r2SCAN+rVV10 predicts that ZnSnSCl2 (space group Cmcm) (+1.6% uniaxial strain along [001]) has a longest Sn bond length in the first coordination shell of 2.847 Å and an average Poisson strain of -0.506 %. r²SCAN predicts that Ca₂Nb₂SnGe (space group Cmcm) (-0.5% strain applied along the [010] axis) has a longest Sn bond length in the first coordination shell of 3.341 Å and an average Poisson strain of 0.100 %. r²SCAN predicts that NbSn₂ (space group Fddd) (under biaxial strain of +1.6% in the (001) plane) has a longest Sn bond length in the first coordination shell of 3.713 Å and an ε_zz (z normal to the (001) plane) of -1.074 %. r2SCAN+D3(BJ) predicts that TiSnS₂Se₂ (space group Cm) (-0.8% strain applied along the [010] axis) has a longest Sn bond length in the first coordination shell of 2.699 Å and an average Poisson strain of 0.239 %. r²SCAN predicts that Cd2Sn2PSb3 (space group C2) (-1.2% biaxial strain in the (001) plane) has a longest Sn bond length in the first coordination shell of 2.838 Å and an ε_zz (z normal to the (001) plane) of 1.139 %. r²SCAN predicts that Pd₂Au₈InSn (space group P-1) (under biaxial strain of -1.5% in the (001) plane) has a longest Sn bond length in the first coordination shell of 3.080 Å and an ε_zz (z normal to the (001) plane) of 2.430 %. r²SCAN predicts that V₄W₄Sn (space group Imm2) (under an applied pressure of 8 GPa) has a longest Sn bond length in the first coordination shell of 3.249 Å and a ΔV/V of -3.321 %. r²SCAN gives Ru₆In₅Sn (space group Cmmm) (under biaxial strain of +2% in the (001) plane) a longest Sn bond length in the first coordination shell of 2.771 Å and an ε_zz (z normal to the (001) plane) of -1.909 %. r²SCAN gives Sn₃Ge₂Si₇ (space group Cm) (-1.2% strain applied along the [001] axis) a longest Sn bond length in the first coordination shell of 2.754 Å and an average Poisson strain of 0.349 %. r²SCAN predicts that Hf₂SnO (space group Fdd2) has a longest Sn bond length in the first coordination shell of 3.325 Å. r²SCAN gives Au₂CuSn₄ (space group C2/m) (under an applied pressure of 2 GPa) a longest Sn bond length in the first coordination shell of 3.335 Å and a ΔV/V of -2.496 %. PBEsol gives CsRb₃Cu₂Sn₂ (space group Pm) (under biaxial strain of +0.5% in the (010) plane) a longest Sn bond length in the first coordination shell of 2.497 Å and an ε_zz (z normal to the (010) plane) of -0.255 %. r²SCAN gives Sn5Pb2Si3 (space group Imm2) (+1% biaxial strain in the (001) plane) a longest Sn bond length in the first coordination shell of 2.880 Å. r²SCAN predicts that orthorhombic Ti₃Sn has a longest Sn bond length in the first coordination shell of 3.054 Å. PBEsol predicts that Zn2Sn2BiAsSb2 (space group P1) (+2.4% uniaxial strain along [001]) has a longest Sn bond length in the first coordination shell of 2.909 Å and an average Poisson strain of -0.663 %. HSE06 predicts that alpha-PbO2-type stannic oxide (-1.2% strain applied along the [001] axis) has a longest Sn bond length in the first coordination shell of 2.110 Å and an average Poisson strain of 0.390 %.